First-principles data

[r2SCAN+rVV10] CsHfNaSe3 (space group Cmcm): electron effective mass m_e* along the c direction = 0.27 m_0, electron effective mass along [100] = 0.66 m_0, conduction-band effective mass along b = 39 m_0
[DFT-r2SCAN] cuspidine-type Ga2Nd4O9: electron mass 9° off the a-axis = 0.49 m_0, conduction-band effective mass along b = 0.50 m_0, electron effective mass in a direction tilted 9 degrees from the perpendicular to the ab plane = 0.51 m_0
[r2SCAN+rVV10] C9H9ClO (space group Fdd2): electron effective mass m_e* along the c direction = 2.1 m_0, electron effective mass along [100] = 6.8 m_0
[DFT-r2SCAN] YAg2IO6 (space group R-3): electron mass m* in the basal (ab) plane = 0.36 m_0, electron effective mass m_e* along the c direction = 0.38 m_0
[r2SCAN+U] Cr3(PO4)2 (chromium(II) phosphate) (space group P-1): m_e* at 22° from [1−10] = 10 m_0, electron mass 13° off the a-axis = 15 m_0, electron effective mass in a direction tilted 15 degrees from the perpendicular to the ab plane = 23 m_0
[r2SCAN+rVV10] SeS (selenium monosulfide) (space group P212121): electron effective mass along [100] = 0.49 m_0, electron effective mass m_e* along the c direction = 2.1 m_0, conduction-band effective mass along b = 2.1 m_0
[r2SCAN+rVV10] ordered LiAlTe1.5Se0.5 (space group C2): m_n* at 2° to the bc-plane normal = 0.44 m_0, conduction-band effective mass normal to that direction = 0.36 m_0
[r2SCAN+rVV10] NO5Pu (space group Imm2): electron effective mass along [100] = 3.6 m_0, electron effective mass m_e* along the c direction = 3.7 m_0, conduction-band effective mass along b = 7.9 m_0
[r2SCAN+rVV10] Bi6SnTe10 (space group R-3m): electron mass m* in the basal (ab) plane = 0.17 m_0, electron effective mass m_e* along the c direction = 3.0 m_0
[DFT-r2SCAN] CuNa2S4Si (space group I-4): electron mass m* in the basal (ab) plane = 3.4 m_0, electron effective mass m_e* along the c direction = 1.6 m_0
[DFT-r2SCAN] NbO6SrV (space group P3): electron mass m* in the basal (ab) plane = 8.2 m_0, electron effective mass m_e* along the c direction = 42 m_0
[r2SCAN+rVV10] orthorhombic calcium chloride (space group Pnnm): electron effective mass m_e* along the c direction = 0.62 m_0, conduction-band effective mass along b = 1.3 m_0, electron effective mass along [100] = 1.3 m_0
[DFT-r2SCAN] AuCd2Li3O6 (space group C2/m): m_e* at 8° from [101] = 0.60 m_0, conduction-band effective mass along b = 1.2 m_0, m_e* at 5° from [10−1] = 3.9 m_0
[DFT-r2SCAN] Rb2Nb3O5Cl7 (space group C2/c): conduction-band effective mass along b = 8.7 m_0, m_e* at 14° from c = 18 m_0
[r2SCAN+U+rVV10] Cl6CoRbY (space group C2): conduction-band effective mass along b = 30 m_0
[DFT-r2SCAN] C7Y4 (space group P21/c): electron effective mass along [100] = 0.51 m_0, conduction-band effective mass along b = 1.5 m_0, effective mass of electrons along the ab-plane normal = 1.6 m_0
[DFT-r2SCAN] SrAlF5 (strontium aluminum fluoride) (space group P212121): conduction-band effective mass along b = 0.51 m_0, electron effective mass along [100] = 0.53 m_0, electron effective mass m_e* along the c direction = 0.53 m_0
[DFT-r2SCAN] AgBa2FO2 (space group R-3m): electron mass m* in the basal (ab) plane = 1.3 m_0, electron effective mass m_e* along the c direction = 0.97 m_0
[r2SCAN+rVV10] C15H15ClO6 (space group P21): electron mass 4° off the a-axis = 6.9 m_0, conduction-band effective mass along b = 10 m_0, electron effective mass in a direction tilted 4 degrees from the perpendicular to the ab plane = 17 m_0
[r2SCAN+rVV10] C8H8CuN4NaO2Se4 (space group P21/c): conduction-band effective mass along b = 9.8 m_0, m_e* at 34° from [101] = 12 m_0, m_e* at 20° from [10−1] = 36 m_0
[DFT-r2SCAN] H5KO8P2 (space group P21/c): electron mass 10° off the a-axis = 0.53 m_0, electron effective mass in a direction tilted 10 degrees from the perpendicular to the ab plane = 0.54 m_0, conduction-band effective mass along b = 0.56 m_0
[DFT-r2SCAN] AsBrCeO4 (space group C2/m): m_e* at 4° from c = 43 m_0
[DFT-r2SCAN] GeNa2O6Te (space group P-31c): electron mass m* in the basal (ab) plane = 0.41 m_0, electron effective mass m_e* along the c direction = 0.70 m_0
[r2SCAN+rVV10] Br2Cl2In2Pb (space group C2/m): conduction-band effective mass along b = 0.33 m_0, electron mass 6° off the a-axis = 0.77 m_0, electron effective mass in a direction tilted 6 degrees from the perpendicular to the ab plane = 2.1 m_0